First-principles data

[GGA-PBEsol] titanium niobium vanadium nitride Ti₂Nb₃VN₆ in P3m1, biaxially strained by +1% in the (0001) plane: cell parameter a = 3.035 Å, cell parameter along the c axis = 14.83 Å, mass density = 7.151 g/cc, nearest-neighbor distance averaged over all atoms = 2.130 Å, shortest V–X distance (X in the first shell) = 2.083 Å, longest V bond length in the first coordination shell = 2.088 Å